Calculated properties

Within HISS, the As_In defect in zincblende indium phosphide in F4̄3m (net spin 0 μB at charge +2 and 1 μB at charge +1) (remark: such values missed their lab check) is found to have a vertical photoluminescence energy for electron capture at charge +2 of 0.58 eV, a vertical absorption energy for exciting an electron from the defect at charge +1 to the conduction band of 1.18 eV, a vertical emission energy for radiative hole capture at charge state +1 of 0.55 eV and a vertical photoionisation energy for hole release from charge state +2 of 1.15 eV.